formula, case, functional, remark, s contribution to the local spin moment in the PAW sphere [electrons], spin-up minus spin-down p occupancy of the atom's PAW sphere [electrons], local d spin magnetization in the PAW sphere [electrons]
InGaZnO4 quenched into the amorphous state at 3 K ps⁻¹, "Zn atom (neighbours O at 1.89, 1.98, 2.05 and 2.13 Å; nearest metal In at 2.83 Å; 2.56 Å from the defect) at interstitial H (charge 0; as H on metal; nearest metals Zn at 1.8 Å, Ga at 2.2 Å, Zn at 2.4 Å, Zn at 2.6 Å and Ga at 2.7 Å)", LAK on r2SCAN geometries, a learned potential made the glass; this form is never the stable one in HSE06, -0.003, -0.003, 0.002